Calculated properties

crystal	symmetry	case	method	remark	highest zone-center phonon frequency [cm-1]
monoclinic Ba2Rh2Si3Ge3	C2	-0.75% uniaxial strain along [001]	PET-OMAD-S (machine-learned potential)	without LO-TO splitting	344
monoclinic Na2ScSbSe4	P2/m	-	MACE-MPA-0 (machine-learned potential)	without LO-TO splitting	229
YCuP2	I-4m2	-	r²SCAN	without LO-TO splitting	438
tetragonal SrPdP	I4_1md	-0.5% uniaxial strain along [100]	r²SCAN	without LO-TO splitting	306
tetragonal LaIrAs	I4_1md	-	r²SCAN	without LO-TO splitting	236
cubic ZrAuCuAl	F-43m	on the lattice of ZrNiCuAl	PBEsol	without LO-TO splitting	301
CoAl4	R-3m	-	HSE06	without LO-TO splitting	353
cubic LiMoOsAl	F-43m	-	PET-OMat-S (machine-learned potential)	without LO-TO splitting	464